First-principles data

Compound & System & Functional & Remark & Standard deviation over sites of the vertical level above valence band (charge +1 to +2) [eV] \\
\hline
amorphous O0.6667Ge0.3333 & Cu in an interstitial position & HSE06 hybrid DFT & this method missed its lab check; a learned potential made the glass; often inside a band & 0.61 \\